DFT results

At the HSE06 level, ordered Cd3BeSe2.5Te1.5 (P3m1, trigonal) shows a conduction-band effective mass of 0.13 m₀. At the TM level, ordered Sn0.25Ge0.5Si0.25O2 (Cmmm, orthorhombic) shows a conduction-band effective mass of 0.26 m₀.